Simulation summary

Formula; System; Functional; Remark; (+2/−2) thermodynamic transition level above the valence band edge [eV]; (+2/−2) thermodynamic transition level below the conduction band edge [eV]
monoclinic ZrO2; carbon at an interstitial site; HSE06; "a lower state may be missing; the host's gap may be too narrow; this method missed its lab check"; 3.63; 1.66